Calculated properties

W3Te [Pm-3n] | SevenNet-l3i5 (machine-learned potential) (remark: without LO-TO splitting) | top zone-centre optical mode: 217 cm-1
InSb3SeTe5 [R3m] | r2SCAN+D3(BJ) (remark: without LO-TO splitting) | top zone-centre optical mode: 179 cm-1